Simulation summary

Crystal	Space group	Case	Theory	Remark	Result
Zn$_{2}$Cd$_{2}$MgS$_{5}$	Cm, #8	-	PET-MAD-S 1.6 (machine-learned potential)	without LO-TO splitting	top optical phonon 368 cm⁻¹
In$_{4}$CuAg	P4/mmm, #123	-	optB88-vdW	-	density of states within about 0.4 eV of the Fermi level 0.360 states/eV per atom
Ag$_{2}$Rb$_{4}$PAs	Amm2, #38	-	DFT-HSE06	-	calculated band gap 1.74 eV
MgBaS$_{2}$	Pnma, #62	(100) face, 14.3 Å thick film	HISS+SOC	doubtful: it includes the strain energy of another functional's geometry	surface energy 0.68 J/m²
SnLa$_{2}$SrO$_{6}$	P2$_{1}$/c, #14	Nb atom occupying a Sn lattice site ($\mathrm{Nb_{Sn}}$), sublattice concentration 1/4	DFT-PBEsol	-	calculated widest gap near the Fermi level 1.937 eV; calculated gap between filled and empty levels 0.000 eV
PrOI	Cmme	Br substituting for I, 1 in 8	rVV10	-	net spin moment of the cell 0.000 μB; largest spin moment on one atom 1.887 μB
GaIn$_{6}$As$_{6}$Sb	P1, #1	neutral As vacancy defect ($\mathrm{Vac_{As}}$) (site 3 of 6), 28-atom cell, μ$_{i}$ = μ$_{i}$(pure element)	N12	-	defect formation energy 2.45 eV
AlB$_{2}$PAs$_{2}$	Imm2, #44	(100) face, 3.5 Å thick film	HSE12s	-	calculated smallest direct gap 2.394 eV
Zr$_{2}$HfS$_{6}$	P$\bar{3}$1m, #162	-	DFT (LDA)	-	volume 20.6 Å³ per atom
GaTi$_{4}$C$_{2}$As	P$\bar{6}$m2, #187	-	SevenNet-0 (machine-learned potential)	-	volume 13.7 Å³ per atom
Zr$_{4}$Y$_{3}$LaO$_{14}$	R$\bar{3}$m, #166	-	DFT-PBEsol	-	volume 13.2 Å³ per atom
InCu	I4/m, #87	-	DFT-PBEsol	-	density of states within about 0.2 eV of the Fermi level 0.367 states/eV per atom
CuAu$_{2}$Ca$_{2}$	Immm, #71	(100) face, 8.4 Å thick film	TM	-	work function 3.23 eV
TlK$_{2}$RbCl$_{4}$	P2/m, #10	Br atom occupying a Cl lattice site ($\mathrm{Br_{Cl}}$) (next to 3 K, 1 Rb and 2 Tl), sublattice concentration 1/16	MACE-MPA-0 (machine-learned potential)	-	substitution energy 0.31 eV
In$_{3}$PdSc$_{4}$	-	slab cut parallel to the (110) plane, around 9 Å in thickness, indices relative to the ordered structure's axes, outermost In exchanged for Ga	DFT-r2SCAN	-	work function 3.58 eV
Ga$_{3}$In$_{4}$As$_{7}$	P1, #1	-	DFT-r2SCAN	-	lattice constant a 4.182 Å; lattice constant b 9.340 Å; lattice constant c 10.27 Å